Simulation summary

crystal  system  functional  remark  length of the new Mn-O bond in the product [Å]
amorphous SiO₂ with a methylated surface, used as a model of SiOCH, having 2.8 Si-CH₃ and 1.4 OH per square nanometer  reaction O-H* + Mn(iPr-amd)2 → O-Mn(iPr-amd)* + HiPr-amd (Mn(iPr-amd)2 = bis(N,N'-diisopropylacetamidinato)manganese), slab cell with a surface area of 1.45 nm²  r2SCAN+rVV10  one patch of a glass that a learned potential made; the slab may have a lower form  1.87